Computed values

Task: estimate the PET-OMat-S (machine-learned potential) result for rhombohedral Bi2O6RuTi (R-3).
Answer: Hill shear modulus 57.85 GPa, VRH Young's modulus 151.7 GPa, polycrystalline Poisson's ratio ν (Hill average) 0.311, vL (polycrystal) 4.863 km s⁻¹, polycrystalline transverse sound velocity 2.547 km s⁻¹ and Debye temperature ΘD from the average sound velocity 367.0 K